Relaxed structures from a DFT study of one Ar atom in amorphous SiOₓ with x = 1.5 (modelled as Si44O66)

They can include metastable forms, forms that only their symmetry keeps from distorting, and reference structures, such as a clean host or a free molecule. Many lattices were held, and may come from another functional. Learned potentials proposed many of the starting structures, and made any amorphous part.

A cell of the film with one added Ar (1 Ar, 66 O and 44 Si atoms), relaxed in r2SCAN+rVV10:
111
Lattice="11.9118 0.0779 0.0449 0.0777 11.8658 0.1888 0.0449 0.1892 12.0088" pbc="T T T"
O 3.496 1.702 0.138
Si 9.982 3.26 0.238
O 10.401 9.292 0.2
O 1.757 11.575 0.249
O 6.238 8.848 0.271
O 6.106 1.251 0.406
O 8.867 4.399 0.637
O 2.931 5.144 0.632
O 1.742 7.48 0.739
O 5.032 3.619 0.888
Si 7.296 9.9 1.015
Si 8.608 5.936 1.091
O 9.982 6.835 1.18
Si 6.384 0.066 1.497
Si 10.615 8.323 1.522
Si 1.942 10.652 1.586
Si 3.909 4.455 1.708
Si 1.042 8.475 1.815
O 3.568 10.438 1.769
O 0.689 2.747 1.942
Si 10.986 2.635 2.188
O 7.857 6.006 2.532
O 7.485 0.623 2.596
O 4.678 5.541 2.616
O 3.055 3.565 2.748
O 9.781 8.972 2.778
Si 4.575 11.23 2.796
O 10.745 1.195 2.921
O 1.439 11.51 2.887
Si 8.156 9.16 3.096
O 3.749 0.681 3.201
Si 1.693 2.857 3.234
O 10.504 3.831 3.209
O 1.602 8.137 3.323
Si 2.184 0.644 3.732
Si 7.558 7.028 3.777
O 4.856 10.218 4.057
Si 4.749 5.932 4.186
O 6.027 6.917 4.3
O 7.935 10.31 4.253
Si 8.07 11.943 4.251
Si 10.188 0.738 4.403
O 0.936 3.75 4.388
Si 11.262 4.196 4.619
O 3.362 6.63 4.631
Si 2.459 7.977 4.702
O 11.088 5.784 4.833
O 8.537 6.601 5.004
O 7.067 0.792 5.22
O 4.983 4.674 5.16
O 11.205 11.428 5.245
Si 3.934 9.706 5.318
Si 10.002 6.67 5.644
O 8.454 3.024 5.735
O 10.611 8.177 5.671
Si 10.059 2.626 5.816
O 3.842 2.45 5.935
O 1.376 7.876 5.922
Si 2.419 11.446 5.995
Si 7.075 2.208 6.066
Si 5.126 3.438 6.175
O 5.007 9.148 6.428
Si 0.195 10.85 6.483
Si 11.916 8.598 6.582
Si 3.093 1.416 6.952
O 9.924 6.109 7.167
O 10.463 2.217 7.343
O 7.032 1.886 7.659
O 1.87 2.243 7.653
O 5.124 3.909 7.748
O 11.548 11.645 7.893
O 11.648 7.902 8.044
Si 5.386 9.089 7.997
O 4.191 1.031 8.103
O 8.894 0.221 8.156
Si 10.402 0.863 8.237
O 6.982 9.285 8.294
Si 10.372 6.976 8.468
O 4.883 7.689 8.634
O 4.55 10.279 8.707
Si 7.571 0.932 8.822
O 9.126 7.888 8.893
Si 1.806 2.926 9.121
O 0.543 3.918 9.205
Si 4.706 3.976 9.307
Si 4.8 11.75 9.304
O 3.099 3.858 9.397
Si 8.01 8.868 9.517
O 6.403 11.894 9.523
O 10.76 5.984 9.664
O 10.696 1.326 9.762
Ar 1.457 9.676 9.845
O 5.184 5.396 9.883
O 8.117 1.75 10.111
Si 4.898 6.969 10.105
O 1.772 1.719 10.202
O 8.829 10.139 10.173
Si 11.904 5.069 10.331
O 5.303 2.862 10.356
O 3.923 11.856 10.651
O 3.453 7.185 10.801
Si 9.533 1.565 10.901
O 1.154 5.942 10.851
Si 2.694 0.865 11.213
Si 6.743 7.858 11.217
O 11.256 4.235 11.533
Si 9.214 10.451 11.737
Si 2.339 6.526 11.765
Si 5.037 2.509 11.933
O 9.611 12.027 11.938
O 7.669 6.759 11.985

A cell of the film with one added Ar (1 Ar, 66 O and 44 Si atoms), relaxed in r2SCAN+rVV10:
111
Lattice="11.9118 0.0779 0.0449 0.0777 11.8658 0.1888 0.0449 0.1892 12.0088" pbc="T T T"
O 3.477 1.674 0.131
Si 9.96 3.26 0.229
O 10.395 9.26 0.194
O 1.748 11.528 0.219
O 6.241 8.85 0.26
O 6.092 1.225 0.393
O 3.004 5.192 0.646
O 8.839 4.386 0.651
O 1.708 7.468 0.738
O 5.029 3.58 0.91
Si 7.299 9.893 1.018
Si 8.596 5.924 1.113
O 9.974 6.817 1.192
Si 10.607 8.307 1.527
Si 1.93 10.638 1.579
Si 3.938 4.457 1.726
Si 6.457 11.92 1.682
Si 1.027 8.466 1.823
O 3.554 10.421 1.772
O 0.683 2.77 1.931
Si 10.98 2.654 2.178
O 7.468 0.625 2.596
O 4.735 5.513 2.644
O 7.865 5.998 2.565
O 3.044 3.592 2.754
O 9.777 8.97 2.778
Si 4.569 11.223 2.784
O 10.738 1.214 2.909
O 1.43 11.526 2.861
Si 8.154 9.159 3.103
O 3.747 0.684 3.174
Si 1.686 2.868 3.226
O 10.496 3.846 3.202
O 1.603 8.128 3.325
Si 2.182 0.653 3.706
Si 7.573 7.03 3.804
O 4.865 10.225 4.051
Si 4.772 5.93 4.207
Si 8.066 11.95 4.25
O 6.044 6.921 4.334
O 7.939 10.317 4.254
Si 10.18 0.764 4.392
O 0.923 3.742 4.389
Si 11.253 4.209 4.613
O 3.374 6.627 4.619
Si 2.472 7.975 4.695
O 11.103 5.803 4.811
O 8.562 6.622 5.033
O 7.068 0.797 5.225
O 4.997 4.686 5.198
O 11.209 11.469 5.241
Si 3.943 9.706 5.308
Si 10.042 6.699 5.641
O 10.648 8.206 5.653
Si 10.045 2.643 5.813
O 8.438 3.04 5.753
O 1.399 7.888 5.926
O 3.83 2.474 5.951
Si 2.429 11.456 5.966
Si 7.069 2.205 6.084
Si 5.125 3.442 6.204
O 5.014 9.141 6.419
Si 0.209 10.883 6.466
Si 11.946 8.642 6.566
Si 3.084 1.415 6.943
O 10.014 6.154 7.171
O 10.455 2.214 7.334
O 1.844 2.214 7.648
O 7.035 1.869 7.675
O 5.126 3.913 7.775
O 11.565 11.654 7.892
Si 5.382 9.073 7.991
O 8.898 0.201 8.139
O 4.182 1.016 8.09
O 11.678 8.004 8.053
Si 10.4 0.859 8.228
O 6.975 9.273 8.302
Si 10.428 7.042 8.47
O 4.887 7.667 8.624
O 4.525 10.253 8.695
Si 7.568 0.887 8.82
O 9.149 7.913 8.885
Si 1.777 2.899 9.115
O 0.52 3.901 9.2
Ar 8.084 4.643 9.199
Si 4.676 3.968 9.325
Si 4.782 11.726 9.285
O 3.073 3.821 9.387
Si 8.012 8.862 9.52
O 6.387 11.853 9.495
O 10.846 6.067 9.666
O 10.68 1.327 9.754
O 5.101 5.394 9.925
O 8.096 1.663 10.139
Si 4.878 6.979 10.11
O 1.743 1.695 10.2
O 8.809 10.145 10.185
Si 11.919 5.071 10.327
O 5.287 2.857 10.366
O 3.907 11.838 10.631
O 3.438 7.249 10.804
Si 9.528 1.539 10.909
O 1.21 5.873 10.872
Si 2.677 0.838 11.199
Si 6.741 7.847 11.219
O 11.204 4.257 11.504
Si 9.22 10.441 11.747
Si 2.358 6.537 11.773
Si 5.019 2.486 11.938
O 7.648 6.752 12.015
O 9.649 12.007 11.956

A cell of the film with one added Ar (1 Ar, 66 O and 44 Si atoms), relaxed in r2SCAN+rVV10:
111
Lattice="11.9118 0.0779 0.0449 0.0777 11.8658 0.1888 0.0449 0.1892 12.0088" pbc="T T T"
O 3.504 1.658 0.131
Si 9.951 3.27 0.246
O 10.386 9.286 0.193
O 1.778 11.506 0.23
O 6.231 8.851 0.262
O 6.121 1.244 0.407
O 2.981 5.197 0.644
O 8.824 4.392 0.654
O 1.704 7.487 0.693
O 5.019 3.594 0.898
Si 7.291 9.895 1.017
Si 8.583 5.936 1.099
O 9.959 6.833 1.176
Si 10.599 8.318 1.515
Si 1.942 10.626 1.594
Si 3.923 4.46 1.718
Si 6.466 11.928 1.689
Si 1.023 8.467 1.793
O 3.565 10.408 1.803
O 0.672 2.764 1.935
Si 10.969 2.654 2.191
O 7.844 6.015 2.545
O 7.484 0.623 2.6
O 4.718 5.513 2.642
O 3.035 3.586 2.742
O 9.775 8.972 2.776
Si 4.576 11.238 2.795
O 10.735 1.216 2.929
O 1.43 11.516 2.871
Si 8.152 9.166 3.103
O 3.739 0.692 3.178
Si 1.679 2.864 3.224
O 10.492 3.853 3.212
O 1.599 8.119 3.288
Si 2.176 0.651 3.715
Si 7.561 7.036 3.793
O 4.891 10.257 4.07
Si 4.755 5.94 4.202
O 6.035 6.919 4.329
O 7.943 10.32 4.259
Si 8.068 11.954 4.259
Si 10.178 0.768 4.412
O 0.923 3.745 4.386
Si 11.255 4.215 4.62
O 3.367 6.664 4.596
Si 2.466 8.013 4.66
O 11.106 5.809 4.827
O 8.553 6.61 5.009
O 7.061 0.811 5.221
O 4.952 4.701 5.207
Si 3.949 9.722 5.305
O 11.207 11.474 5.262
Si 10.021 6.694 5.641
O 10.615 8.207 5.666
Si 10.048 2.654 5.824
O 8.441 3.05 5.751
O 3.837 2.451 5.948
O 1.379 7.971 5.879
Si 2.424 11.453 5.978
Si 7.066 2.223 6.075
Si 5.112 3.448 6.2
O 5.009 9.135 6.413
Si 0.2 10.886 6.491
Si 11.917 8.647 6.571
Si 3.098 1.402 6.956
Ar 2.06 5.359 7.04
O 9.959 6.138 7.165
O 10.464 2.236 7.347
O 7.028 1.886 7.665
O 1.874 2.211 7.676
O 5.099 3.899 7.778
O 11.574 11.676 7.912
O 11.676 7.946 8.037
Si 5.399 9.06 7.979
O 8.907 0.229 8.146
O 4.199 0.998 8.098
Si 10.409 0.884 8.243
O 6.996 9.254 8.278
Si 10.413 7.001 8.467
O 4.9 7.653 8.605
O 4.56 10.242 8.702
Si 7.576 0.922 8.816
O 9.161 7.893 8.918
Si 1.801 2.866 9.156
O 0.525 3.836 9.263
Si 4.693 3.954 9.339
Si 4.814 11.715 9.293
O 3.093 3.785 9.47
Si 8.018 8.86 9.515
O 6.417 11.863 9.501
O 10.82 5.991 9.638
O 10.687 1.343 9.771
O 5.145 5.384 9.912
O 8.107 1.736 10.112
Si 4.889 6.967 10.092
O 1.765 1.636 10.207
O 8.812 10.148 10.172
Si 11.913 5.044 10.34
O 5.326 2.848 10.37
O 3.949 11.812 10.648
O 1.195 5.883 10.845
O 3.44 7.218 10.772
Si 9.521 1.567 10.908
Si 2.713 0.807 11.21
Si 6.733 7.858 11.21
O 11.212 4.273 11.553
Si 2.35 6.535 11.748
Si 9.204 10.454 11.736
Si 5.039 2.488 11.94
O 9.607 12.027 11.943
O 7.641 6.754 11.992

A cell of the film with one added Ar (1 Ar, 66 O and 44 Si atoms), relaxed in r2SCAN+rVV10:
111
Lattice="11.9118 0.0779 0.0449 0.0777 11.8658 0.1888 0.0449 0.1892 12.0088" pbc="T T T"
O 3.495 1.676 0.156
O 10.405 9.348 0.225
O 1.746 11.559 0.242
Si 9.996 3.284 0.262
O 6.245 8.819 0.308
O 6.111 1.29 0.461
O 8.898 4.439 0.658
O 2.893 5.206 0.686
O 1.721 7.545 0.702
O 4.977 3.656 0.855
Si 7.282 9.894 1.046
Si 8.645 5.989 1.071
O 10.023 6.877 1.158
Si 10.627 8.367 1.534
Si 1.945 10.673 1.603
Si 3.888 4.485 1.722
Si 6.462 11.93 1.701
Si 1.047 8.507 1.824
O 3.572 10.471 1.786
O 0.689 2.774 1.971
Si 10.987 2.661 2.225
O 7.882 6.113 2.497
O 7.545 0.537 2.585
O 4.684 5.546 2.637
O 3.057 3.579 2.766
O 9.782 8.989 2.797
Si 4.578 11.254 2.821
O 1.442 11.544 2.894
O 10.756 1.222 2.962
Ar 7.041 3.369 3.086
Si 8.163 9.182 3.139
O 3.754 0.701 3.234
Si 1.697 2.873 3.26
O 10.51 3.854 3.253
O 1.619 8.132 3.318
Si 2.185 0.662 3.755
Si 7.574 7.057 3.796
O 4.86 10.232 4.073
Si 4.756 5.94 4.207
O 6.044 6.911 4.314
O 7.959 10.309 4.321
Si 8.096 11.939 4.276
Si 10.201 0.759 4.442
O 0.948 3.76 4.423
O 3.373 6.647 4.646
Si 11.275 4.206 4.664
Si 2.462 7.988 4.707
O 11.113 5.794 4.891
O 8.556 6.581 5.003
O 7.082 0.825 5.212
O 4.972 4.694 5.199
Si 3.936 9.716 5.331
O 11.218 11.454 5.292
Si 10.007 6.679 5.673
O 10.608 8.19 5.698
O 8.482 3.032 5.844
Si 10.083 2.632 5.873
O 1.372 7.887 5.922
O 3.862 2.45 5.954
Si 2.423 11.456 6.014
Si 7.086 2.218 6.098
Si 5.137 3.449 6.201
O 5.01 9.147 6.436
Si 0.206 10.856 6.523
Si 11.921 8.608 6.6
Si 3.108 1.421 6.97
O 9.912 6.139 7.202
O 10.523 2.203 7.385
O 6.997 1.852 7.678
O 1.887 2.256 7.667
O 5.128 3.913 7.775
Si 5.397 9.087 8.002
O 11.561 11.621 7.953
O 4.199 1.026 8.124
O 11.667 7.916 8.068
O 8.902 0.236 8.178
Si 10.419 0.855 8.282
O 6.994 9.298 8.294
Si 10.381 7.002 8.499
O 4.905 7.681 8.638
O 4.557 10.271 8.719
Si 7.569 0.929 8.848
O 9.151 7.931 8.933
Si 1.812 2.934 9.137
O 0.546 3.924 9.218
Si 4.708 3.976 9.332
Si 4.805 11.741 9.322
O 3.1 3.868 9.424
Si 8.012 8.9 9.532
O 6.407 11.885 9.562
O 10.763 5.996 9.686
O 10.692 1.319 9.81
O 5.19 5.394 9.911
O 8.112 1.773 10.123
Si 4.909 6.971 10.114
O 1.776 1.722 10.213
O 8.811 10.177 10.205
Si 11.912 5.079 10.344
O 5.298 2.848 10.37
O 3.913 11.837 10.659
O 1.165 5.956 10.849
O 3.464 7.199 10.808
Si 9.518 1.588 10.932
Si 2.689 0.853 11.218
Si 6.752 7.867 11.216
O 11.278 4.242 11.553
Si 2.332 6.566 11.768
Si 9.196 10.481 11.771
Si 5.023 2.513 11.949
O 7.717 6.77 11.936
O 9.565 12.061 11.984

A cell of the film with one added Ar (1 Ar, 66 O and 44 Si atoms), relaxed in r2SCAN+rVV10:
111
Lattice="11.9118 0.0779 0.0449 0.0777 11.8658 0.1888 0.0449 0.1892 12.0088" pbc="T T T"
O 3.468 1.667 0.114
Si 9.98 3.252 0.219
O 6.259 8.826 0.229
O 1.762 11.503 0.202
O 6.086 1.214 0.375
O 8.855 4.373 0.634
O 2.966 5.149 0.643
O 1.705 7.441 0.735
O 5.026 3.575 0.887
Si 7.305 9.879 0.989
Si 8.605 5.915 1.078
O 9.976 6.82 1.159
Si 10.61 8.306 1.506
Si 1.942 10.612 1.562
Si 3.932 4.44 1.713
Si 6.46 11.905 1.659
Si 1.029 8.448 1.813
O 3.566 10.39 1.757
O 0.707 2.75 1.918
Si 11.002 2.642 2.163
O 7.862 5.992 2.521
O 7.469 0.613 2.575
O 4.729 5.509 2.621
O 3.066 3.564 2.754
O 9.776 8.961 2.76
Si 4.578 11.199 2.765
O 1.44 11.497 2.845
O 10.753 1.205 2.898
Si 8.152 9.151 3.081
O 3.753 0.657 3.153
Si 1.706 2.836 3.216
O 10.526 3.843 3.18
O 1.595 8.115 3.32
Si 2.191 0.624 3.691
Si 7.594 7.012 3.772
O 4.878 10.21 4.039
Si 4.779 5.913 4.188
O 7.94 10.309 4.232
Si 8.068 11.943 4.229
O 6.078 6.868 4.334
Si 10.184 0.756 4.377
O 0.944 3.7 4.386
Si 11.282 4.198 4.593
O 3.394 6.633 4.599
Si 2.482 7.972 4.681
O 11.174 5.797 4.781
O 8.638 6.61 4.955
O 7.075 0.795 5.207
O 4.964 4.661 5.175
O 11.207 11.459 5.232
Si 3.949 9.697 5.295
Si 10.102 6.692 5.598
O 10.69 8.204 5.633
O 8.434 3.048 5.702
Si 10.04 2.647 5.784
O 3.82 2.417 5.877
O 1.429 7.888 5.929
Si 2.429 11.439 5.958
Si 7.069 2.213 6.052
Si 5.092 3.406 6.167
O 5.014 9.124 6.406
Si 0.21 10.877 6.457
Si 11.972 8.634 6.57
Si 3.079 1.405 6.922
O 10.07 6.14 7.126
O 10.44 2.22 7.309
Ar 7.14 5.87 7.489
O 7.056 1.908 7.648
O 1.866 2.239 7.633
O 5.018 3.83 7.748
O 11.565 11.662 7.875
Si 5.375 9.074 7.98
O 8.897 0.212 8.138
O 4.185 1.026 8.067
O 11.704 7.982 8.051
Si 10.4 0.869 8.209
O 6.971 9.256 8.284
Si 10.443 7.021 8.442
O 4.839 7.695 8.632
O 4.54 10.278 8.664
Si 7.574 0.928 8.801
O 9.166 7.909 8.833
Si 1.77 2.892 9.114
O 0.506 3.884 9.189
Si 4.648 3.947 9.312
Si 4.796 11.745 9.265
O 3.046 3.825 9.444
Si 8.024 8.842 9.487
O 6.399 11.888 9.477
O 10.81 6.03 9.645
O 10.691 1.339 9.732
O 5.115 5.381 9.859
O 8.11 1.73 10.103
Si 4.878 6.962 10.093
O 1.735 1.666 10.177
O 8.819 10.121 10.158
O 5.28 2.845 10.349
Si 11.912 5.063 10.31
O 3.921 11.842 10.612
O 1.198 5.887 10.836
O 3.455 7.21 10.823
Si 9.534 1.554 10.882
Si 2.679 0.825 11.181
Si 6.755 7.824 11.183
O 11.232 4.254 11.511
Si 9.223 10.436 11.717
Si 2.348 6.509 11.766
Si 5.013 2.476 11.921
O 9.628 12.01 11.908
O 7.663 6.722 11.966
O 10.451 9.461 12.189

A cell of the film with one added Ar (1 Ar, 66 O and 44 Si atoms), relaxed in r2SCAN+rVV10:
111
Lattice="12.0841 -0.2065 0.1246 -0.2069 12.0452 -0.0414 0.1246 -0.0413 11.9298" pbc="T T T"
Si 6.67 8.321 0.13
O 4.596 4.895 0.285
Si 9.585 11.248 0.471
Si 4.13 3.384 0.62
Si 3.227 8.497 0.719
O 10.649 3.897 0.889
Si 8.793 8.295 1.044
O 2.59 3.407 1.117
Ar 7.767 4.706 1.16
Si 0.719 7.152 1.193
O 9.366 9.814 1.181
O 1.145 5.6 1.286
O 9.771 0.376 1.59
O 1.948 8.103 1.645
O 5.091 2.917 1.843
Si 5.223 8.743 1.815
Si 1.689 4.319 2.112
O 11.526 7.22 2.248
Si 10.884 3.336 2.426
O 5.604 10.212 2.419
O 0.421 3.396 2.549
O 8.93 7.646 2.527
O 5.56 7.505 2.827
Si 10.017 1.225 2.937
Si 10.272 7.124 3.285
O 3.599 11.719 3.318
Si 5.585 3.31 3.367
O 5.848 4.943 3.541
Si 5.1 11.155 3.61
O 8.611 1.545 3.669
O 6.311 0.339 3.87
O 10.911 0.311 3.936
Si 5.24 6.403 3.952
Si 2.632 4.965 4.116
Si 10.219 4.957 4.076
O 3.625 6.288 4.1
O 1.094 11.716 4.148
Si 7.09 1.745 4.2
Si 2.776 0.23 4.489
O 2.751 1.841 4.483
O 10.65 8.088 4.527
Si 3.752 3.087 4.827
O 11.545 5.137 5.022
O 5.005 10.232 4.951
Si 11.739 11.77 4.976
O 9.013 4.56 5.136
O 5.874 6.94 5.324
Si 0.88 5.008 5.58
O 11.234 10.388 5.617
Si 10.746 8.878 5.929
O 3.123 11.794 5.912
O 0.079 0.99 6.089
O 0.797 3.53 6.249
Si 4.347 10.798 6.341
O 10.332 2.658 6.406
O 4.07 3.158 6.436
Si 7.185 2.225 6.529
Si 9.03 3.649 6.504
O 1.153 6.099 6.725
O 7.905 10.474 6.787
Si 11.817 2.212 6.864
Si 6.198 7.191 6.876
O 11.825 8.143 6.931
O 7.648 7.886 7.003
Si 8.737 9.09 7.122
O 5.517 11.667 7.064
O 2.384 8.363 7.156
O 7.922 0.983 7.359
Si 1.018 7.541 7.409
Si 5.131 2.851 7.644
O 6.303 5.748 7.577
O 5.031 8.049 7.616
Si 7.046 11.593 7.587
Si 3.746 9.055 7.698
O 9.231 4.531 7.863
O 11.958 2.06 8.458
O 4.471 1.782 8.696
Si 5.81 4.758 8.765
O 0.905 7.226 8.991
O 10.921 10.425 9.122
O 3.513 9.566 9.219
O 7.01 11.339 9.178
Si 9.609 9.393 9.263
Si 8.729 4.739 9.395
O 7.172 4.31 9.577
Si 0.465 1.667 9.717
O 4.772 5.575 9.725
O 8.842 6.328 9.695
O 2.075 1.926 9.839
Si 3.633 1.504 10.057
O 1.225 10.634 10.084
Si 0.014 6.724 10.241
Si 11.888 11.222 10.175
Si 9.977 7.338 10.304
Si 7.842 10.489 10.271
O 3.701 -0.077 10.395
O 9.657 3.882 10.414
Si 2.819 10.495 10.35
O 12.067 4.9 10.641
O 6.773 9.426 10.883
O 11.774 2.306 11.002
Si 11.065 3.744 11.221
Si 4.858 6.135 11.245
O 4.315 2.361 11.264
O 6.313 6.839 11.426
O 8.459 11.5 11.394
O 3.696 7.208 11.609
O 0.618 7.451 11.562
O 11.133 11.153 11.626
O 3.05 9.791 11.78
O 9.813 7.372 11.943

A cell of the film with one added Ar (1 Ar, 66 O and 44 Si atoms), relaxed in r2SCAN+rVV10:
111
Lattice="12.0841 -0.2065 0.1246 -0.2069 12.0452 -0.0414 0.1246 -0.0413 11.9298" pbc="T T T"
Si 6.675 8.323 0.123
O 4.643 4.879 0.261
Si 9.576 11.227 0.487
Si 4.147 3.382 0.606
Si 3.233 8.504 0.716
O 10.566 3.906 0.902
O 2.612 3.454 1.107
Si 8.788 8.29 1.054
Ar 1.522 0.504 1.163
Si 0.714 7.177 1.189
O 9.363 9.805 1.224
O 1.136 5.624 1.28
O 9.819 0.366 1.595
O 1.948 8.123 1.639
O 5.111 2.898 1.821
Si 5.228 8.756 1.806
Si 1.687 4.342 2.097
O 11.526 7.247 2.249
Si 10.87 3.339 2.428
O 5.619 10.214 2.429
O 0.415 3.409 2.501
O 8.92 7.611 2.523
O 5.567 7.511 2.808
Si 10.036 1.217 2.946
Si 5.61 3.311 3.338
Si 10.273 7.122 3.286
O 3.597 11.687 3.334
O 5.888 4.945 3.475
Si 5.107 11.148 3.623
O 8.621 1.507 3.676
O 6.3 0.346 3.879
O 10.942 0.317 3.949
Si 5.264 6.392 3.919
Si 2.637 4.96 4.104
Si 10.232 4.959 4.085
O 3.652 6.267 4.082
Si 7.101 1.742 4.199
O 1.105 11.7 4.204
Si 2.789 0.223 4.507
O 2.77 1.834 4.458
O 10.631 8.096 4.527
Si 3.767 3.086 4.799
O 11.563 5.128 5.024
O 5.026 10.233 4.971
Si 11.743 11.766 5.009
O 9.022 4.573 5.143
O 5.901 6.919 5.295
Si 0.896 4.998 5.586
O 11.222 10.384 5.636
Si 10.731 8.872 5.936
O 3.151 11.816 5.93
O 0.07 0.985 6.125
O 0.805 3.521 6.258
O 10.334 2.669 6.415
O 4.079 3.164 6.41
Si 4.36 10.803 6.357
Si 7.186 2.234 6.528
Si 9.031 3.659 6.509
O 1.167 6.092 6.728
O 7.907 10.485 6.797
Si 11.814 2.216 6.884
Si 6.191 7.185 6.852
O 11.806 8.12 6.931
O 7.63 7.897 7.001
O 2.36 8.376 7.146
Si 8.726 9.093 7.128
O 5.522 11.669 7.091
O 7.926 0.995 7.359
Si 1.008 7.534 7.409
Si 5.122 2.859 7.634
O 6.298 5.745 7.557
O 5.005 8.03 7.577
Si 7.056 11.606 7.601
Si 3.733 9.049 7.685
O 9.227 4.542 7.866
O 11.942 2.079 8.481
O 4.442 1.8 8.682
Si 5.799 4.769 8.753
O 0.9 7.212 8.99
O 10.927 10.428 9.084
O 3.503 9.545 9.212
O 7.027 11.367 9.194
Si 9.609 9.407 9.262
Si 8.715 4.752 9.394
O 7.159 4.321 9.567
Si 0.444 1.677 9.741
O 4.775 5.603 9.714
O 8.835 6.34 9.692
O 2.056 1.924 9.855
Si 3.616 1.502 10.048
O 1.218 10.636 10.075
Si 0.003 6.731 10.246
Si 11.876 11.216 10.163
Si 9.97 7.351 10.302
Si 2.814 10.49 10.333
Si 7.847 10.496 10.281
O 3.699 -0.084 10.359
O 9.63 3.887 10.418
O 12.035 4.912 10.674
O 6.781 9.405 10.853
O 11.754 2.32 11.027
Si 11.027 3.753 11.24
Si 4.88 6.135 11.243
O 4.304 2.345 11.261
O 6.337 6.828 11.44
O 8.426 11.483 11.443
O 3.714 7.201 11.628
O 0.614 7.473 11.556
O 11.092 11.098 11.592
O 3.056 9.79 11.763
O 9.81 7.381 11.941

A cell of the film with one added Ar (1 Ar, 66 O and 44 Si atoms), relaxed in r2SCAN+rVV10:
111
Lattice="12.0841 -0.2065 0.1246 -0.2069 12.0452 -0.0414 0.1246 -0.0413 11.9298" pbc="T T T"
Si 6.681 8.317 0.133
Ar 7.589 2.369 0.313
O 4.623 4.875 0.293
Si 9.61 11.21 0.492
Si 4.107 3.381 0.626
Si 3.235 8.501 0.718
O 10.573 3.912 0.883
Si 8.802 8.272 1.047
O 2.554 3.44 1.069
Si 0.71 7.181 1.196
O 9.422 9.77 1.198
O 1.109 5.624 1.304
O 9.799 0.327 1.621
O 1.954 8.115 1.645
Si 5.23 8.762 1.809
O 5.011 2.904 1.884
Si 1.662 4.326 2.095
O 11.52 7.271 2.248
Si 10.853 3.335 2.409
O 5.611 10.23 2.412
O 0.394 3.393 2.505
O 8.915 7.609 2.526
O 5.565 7.533 2.83
Si 10.017 1.218 2.944
Si 10.271 7.123 3.287
O 3.588 11.704 3.318
Si 5.588 3.327 3.368
O 5.88 4.959 3.478
Si 5.097 11.163 3.607
O 8.606 1.526 3.671
O 6.29 0.361 3.863
Si 5.25 6.402 3.924
O 10.923 0.347 3.969
Si 2.63 4.956 4.098
Si 10.224 4.954 4.067
O 3.635 6.271 4.062
Si 7.088 1.753 4.196
O 1.096 11.73 4.17
Si 2.783 0.235 4.495
O 2.775 1.845 4.477
O 10.627 8.086 4.535
Si 3.762 3.099 4.837
O 11.552 5.122 5.01
O 5.023 10.245 4.953
Si 11.743 11.78 5
O 9.015 4.552 5.121
O 5.871 6.915 5.312
Si 0.885 5.002 5.575
O 11.234 10.387 5.615
Si 10.739 8.88 5.933
O 3.14 11.806 5.916
O 0.081 0.982 6.13
O 0.8 3.525 6.246
Si 4.356 10.8 6.344
O 10.333 2.657 6.414
O 4.058 3.176 6.449
Si 7.178 2.233 6.529
Si 9.031 3.65 6.493
O 1.148 6.097 6.72
O 7.913 10.487 6.807
Si 11.818 2.216 6.88
Si 6.193 7.188 6.861
O 11.816 8.139 6.933
O 7.637 7.898 6.984
O 2.374 8.364 7.146
Si 8.733 9.093 7.125
O 5.518 11.657 7.093
O 7.911 0.996 7.367
Si 1.012 7.538 7.407
O 6.305 5.752 7.574
O 5.02 8.041 7.595
Si 7.05 11.602 7.609
Si 5.125 2.862 7.651
Si 3.74 9.052 7.683
O 9.231 4.554 7.835
O 11.958 2.088 8.477
O 4.464 1.795 8.704
Si 5.816 4.767 8.766
O 0.907 7.221 8.989
O 10.918 10.438 9.117
O 3.511 9.561 9.206
O 7.032 11.358 9.203
Si 9.617 9.392 9.263
Si 8.735 4.762 9.367
O 7.185 4.316 9.562
Si 0.458 1.681 9.735
O 4.794 5.587 9.739
O 8.841 6.351 9.66
O 2.07 1.928 9.859
Si 3.628 1.504 10.064
O 1.226 10.64 10.067
Si 0.019 6.73 10.247
Si 11.889 11.228 10.172
Si 9.98 7.336 10.301
Si 2.819 10.492 10.336
Si 7.852 10.472 10.279
O 3.703 -0.081 10.384
O 9.676 3.914 10.377
O 12.081 4.911 10.674
O 6.776 9.396 10.859
O 11.764 2.319 11.021
Si 11.054 3.761 11.225
O 4.311 2.346 11.28
Si 4.884 6.124 11.266
O 8.466 11.445 11.434
O 6.343 6.812 11.471
O 3.719 7.198 11.63
O 0.619 7.476 11.561
O 11.147 11.142 11.627
O 3.05 9.783 11.763
O 9.798 7.332 11.938
